DFT results

Formula & Space group & System & Theory & Remark & ΔE$_{sub}$ [eV] \\
\hline
hexagonal tungsten mononitride & P$\bar{6}$m2, #187 & $\mathrm{O_{N}}$, 1 of 18 replaced & LDA & doubtful: it includes the strain energy of another functional's geometry & 0.0 \\
trigonal tin monocarbide & P3m1, #156 & $\mathrm{B_{C}}$ (site 1 of 3), 1 of 12 replaced & PW91 & doubtful: it includes the strain energy of another functional's geometry & -1.3 \\
monoclinic Hf$_{2}$SSe$_{3}$ & Pm, #6 & $\mathrm{Sb_{Se}}$ (site 1 of 3), 1 of 12 replaced & r²SCAN+D3(BJ) & - & 3.1 \\
PtNiSi2 & Pmc21 & Cu substituting for Ni, 1 in 8 & MACE-MPA-0 (machine-learned potential) & - & 1.3 \\
hexagonal titanium monosulphide & P$\bar{6}$m2, #187 & $\mathrm{Hf_{Ti}}$, 1 of 18 replaced & PBE & - & 0.1 \\
tetragonal WGeSi & I4mm, #107 & $\mathrm{Sb_{Ge}}$, 1 of 9 replaced & PBE & doubtful: it includes the strain energy of another functional's geometry & 1.5 \\
Sn2ZrTiO6 & R3m & In substituting for Zr, 1 in 4 & PBE & - & 6.5 \\
WMoS2Se2 & P3m1 & Br substituting for S (next to 3 Mo), 1 in 8 & PBEsol & doubtful: it includes the strain energy of another functional's geometry & 1.5 \\
trigonal Pt$_{2}$Ge & P31m, #157 & $\mathrm{Sb_{Ge}}$ (site 2 of 2), 1 of 9 replaced & WC & doubtful: it includes the strain energy of another functional's geometry & 1.1 \\
orthorhombic platinum monosilicide & Pnma, #62 & $\mathrm{Ga_{Pt}}$, 1 of 16 replaced & PBE & doubtful & 2.7 \\
rhombohedral HfZrC$_{2}$ & R$\bar{3}$m, #166 & $\mathrm{P_{C}}$, 1 of 14 replaced & PBEsol & doubtful & 0.2 \\
tetragonal dinickel boride & I4/mcm, #140 & $\mathrm{P_{B}}$, 1 of 8 replaced & r²SCAN & - & -0.1 \\
C15 CaPd$_{2}$ & - & $\mathrm{Cd_{Pd}}$, 1 of 16 replaced & MACE-MPA-0 (machine-learned potential) & - & 0.1 \\
trigonal Mg$_{4}$AsCl$_{5}$ & P31m, #157 & $\mathrm{Br_{Cl}}$ (site 2 of 2), 1 of 15 replaced & PET-OMat-S (machine-learned potential) & - & 0.7 \\
trigonal Hf$_{2}$Si$_{3}$C$_{5}$ & P3m1, #156 & $\mathrm{Y_{Hf}}$ (site 1 of 2), 1 of 8 replaced & r²SCAN & - & 2.5 \\
rhombohedral Ti$_{4}$C$_{3}$N & R$\bar{3}$m, #166 & $\mathrm{B_{N}}$, 1 of 4 replaced & MACE-MPA-0 (machine-learned potential) & - & 3.0 \\
tetragonal MoGeSi & I4mm, #107 & $\mathrm{Ta_{Mo}}$, 1 of 9 replaced & SevenNet-0 (machine-learned potential) & - & 0.4 \\
trigonal TaWSe$_{2}$Te$_{2}$ & P3m1, #156 & $\mathrm{Bi_{Se}}$ (next to 3 Ta), (0001)-oriented, in-plane biaxial strain of +2%, 1 of 8 sites doped & r²SCAN+rVV10 & doubtful: it includes the strain energy of another functional's geometry & 2.5 \\
rhombohedral Pd$_{4}$Al$_{3}$Ge & R3, #146 & $\mathrm{Sb_{Ge}}$, 1 of 4 replaced & PBEsol & - & 0.9 \\
orthorhombic platinum digermanide & Pnnm, #58 & $\mathrm{As_{Ge}}$, 1 of 16 replaced & PBEsol & - & -0.1 \\
cubic Si$_{7}$Ge & P$\bar{4}$3m, #215 & $\mathrm{As_{Ge}}$, 1 of 4 replaced & r²SCAN & - & 0.4 \\
triclinic In$_{4}$P$_{2}$AsSb & P1, #1 & $\mathrm{Ge_{Sb}}$, 1 of 4 replaced & r²SCAN+rVV10 & doubtful: it includes the strain energy of another functional's geometry & 0.8 \\
triclinic GaAlAs$_{2}$ & P1, #1 & $\mathrm{Si_{As}}$ (site 4 of 4), 1 of 16 replaced & r²SCAN & - & 2.1 \\
rhombohedral SiGe & R$\bar{3}$m, #166 & $\mathrm{As_{Ge}}$ (next to 4 Ge), 1 of 16 replaced & PBEsol & - & 0.4 \\
tetragonal Si$_{5}$C & I$\bar{4}$m2, #119 & $\mathrm{P_{Si}}$ (site 2 of 3), 1 of 45 replaced & PBEsol & - & -0.3 \\
tetragonal CaCo$_{2}$As$_{2}$ & I4/mmm, #139 & $\mathrm{Cu_{Co}}$, 1 of 10 replaced & PET-OMat-S (machine-learned potential) & - & 0.5 \\
tetragonal lanthanum copper oxysulfide & P4/nmm, #129 & $\mathrm{Se_{S}}$, 1 of 8 replaced & PBEsol & - & 0.3 \\
monoclinic Y$_{2}$TaNbO$_{8}$ & C2, #5 & $\mathrm{P_{O}}$ (site 4 of 4), 1 of 16 replaced & PBEsol & - & 7.5 \\
SiGe5C6 & P31m & B substituting for C (site 2 of 3), 1 in 18 & r²SCAN+rVV10 & doubtful: it includes the strain energy of another functional's geometry & 1.1 \\
CuTi2S4 & I41/amd & Fe substituting for Cu, 1 in 4 & PBE & - & 0.6 \\
hexagonal InGaTe$_{2}$ & P$\bar{6}$m2, #187 & $\mathrm{Pb_{In}}$, 1 of 8 replaced & MACE-MPA-0+D3(BJ) (machine-learned potential) & - & 0.7 \\
RuNiGe2 & Pmn21 & Ir substituting for Ru, 1 in 8 & PET-OMAD-S (machine-learned potential) & - & 0.0 \\